Computed values

* rhombohedral TaNbCN in R3m, under +2.25% shear between [11̄00] and [0001]: GGA-PBE calculated energy gap 0.0 eV
* wurtzite AlP in P63mc, +2% uniaxial strain along [1-100]: PBEsol+D3(BJ) ΔE vs. the undeformed cell 3.047 meV atom⁻¹, uniaxial stress (tension positive) 2.482 GPa